DFT results

compound, system, functional, remark, energy of mixing from InGaSe2 and InAlSe2 as such sheets [meV/atom]
AlGa2In3Se6, isolated sheet, DFT (r2SCAN), doubtful: the cell and its end members may not have kept one structure, -2.879
Al2GaIn3Se6, isolated sheet, DFT (r2SCAN), doubtful: the cell and its end members may not have kept one structure, -3.457